Simulation summary

With PBEsol on r²SCAN geometries, we obtain for the mean line of the regular Zr atoms 3 to 5.5 Å from the metal in the orthorhombic Hf0.5Zr0.5O2 in a stack of orthorhombic Hf0.5Zr0.5O2 between TiN(111) electrodes with 5.6 more O per nm² (remark: one small model of the interface; the oxide has a head-to-head domain wall) a site-to-site standard deviation of the initial-state Zr 3d binding energy shift of 0.15 eV.